Computed values

Q: What does HSE06 give for BaSiP2 (space group C2/c)?
A: The average volume per atom is 24.7 Å³ per atom.